According to GFN1-xTB (tight binding), TiS2 in P63/mmc (at 4 GPa) (remark: doubtful) has an enthalpy relative to the P42/nmc phase of 151.9 meV per atom.